Computed values

| Crystal | Space group | Case | Method | Volume [Å³ per atom] |
|---|---|---|---|---|
| GeSn<sub>2</sub>Zn<sub>3</sub>O<sub>6</sub> | P4mm | P = 3 GPa | rev-vdW-DF2 | 14.0 |